Calculated properties

Crystal; Symmetry; Case; Theory; Remark; Formation energy [eV/atom]
Ga2ZnSeTe3; No. 5; -; PBEsol+D3(BJ); doubtful: it includes the strain energy of another functional's geometry; -0.32
AuGdOSe; No. 129; -; SevenNet-0 (machine-learned potential); -; -1.80
Al3Au4La; No. 123; -; DFT-HSE06; -; -0.57
NbTaCr2C4; No. 74; ordered, space group Imma, 62% unlike pairs; PET-OMat-S (machine-learned potential); not the ground state; -0.14
Hf2PdAs4; P-4m2; -; RPA@r2SCAN; -; -0.69
BiNb2N6; No. 12; -; MACE-MPA-0 (machine-learned potential); doubtful: it relaxed to a cell whose proportions differ from the given one's by over 8%; 0.36
CuPtCo2; No. 47; -; DFT (LDA); -; 0.06
half-Heusler BiNiEr; No. 216; -; DFT-r2SCAN; -; -0.75